First-principles data

* cubic perovskite RbCdF₃, neutral native Cd interstitial, supercell of 40 atoms: HSE06@PBE theoretical widest gap near the Fermi level 2.871 eV, theoretical gap between filled and empty levels 2.871 eV
* BaSrTiSnO₆ in Pmm2, orthorhombic, neutral H interstitial, supercell of 30 atoms: r²SCAN theoretical widest gap near the Fermi level 3.245 eV, theoretical gap between filled and empty levels 0.267 eV
* Be₃ZnO₄ in Amm2, orthorhombic, N dopant on an O site (next to 4 Be), 1 of 16 replaced: PBE0@PBE (remark: doubtful) theoretical widest gap near the Fermi level 3.414 eV
* SnSb₂Te₄, Bi dopant on a Sb site in a sheet, 1 of 8 replaced: WC theoretical widest gap near the Fermi level 0.593 eV, theoretical gap between filled and empty levels 0.593 eV
* SrSnS₃ in Pnma, orthorhombic, Bi dopant on a Sn site, 1 of 8 replaced: HSE06 theoretical widest gap near the Fermi level 0.794 eV, theoretical gap between filled and empty levels 0.000 eV, largest spin moment on one atom 0.135 μB
* Mg3Cd3SeTe5 in P3m1: GGA-PBEsol theoretical widest gap near the Fermi level 1.033 eV, theoretical gap between filled and empty levels 1.033 eV
* LaP₃O₉ in C222₁, orthorhombic, neutral O vacancy defect (site 4 of 5), supercell of 26 atoms: HSE06 theoretical widest gap near the Fermi level 5.982 eV, theoretical gap between filled and empty levels 5.982 eV
* InGa₃Se₂S₂ in P3m1, trigonal, neutral S-on-Se antisite defect (site 1 of 2), supercell of 32 atoms: PBE+D3(BJ) theoretical widest gap near the Fermi level 0.921 eV, theoretical gap between filled and empty levels 0.921 eV
* Sn₃GeO₈ in Immm, orthorhombic: HSE03 theoretical widest gap near the Fermi level 2.420 eV, theoretical gap between filled and empty levels 2.420 eV
* CsLuAsBr in P-6m2, hexagonal: B3LYP theoretical widest gap near the Fermi level 2.087 eV, theoretical gap between filled and empty levels 2.087 eV
* Cd₃S₂Se in P3m1, trigonal, Te dopant on a Se site (site 2 of 2), 1 of 6 replaced: PBE+D3(BJ) theoretical widest gap near the Fermi level 0.540 eV, theoretical gap between filled and empty levels 0.540 eV
* Bi5SbTe9, neutral Te vacancy (site 7 of 9) in a sheet, 30-atom cell: HSE06@PBE theoretical widest gap near the Fermi level 1.057 eV, theoretical gap between filled and empty levels 1.057 eV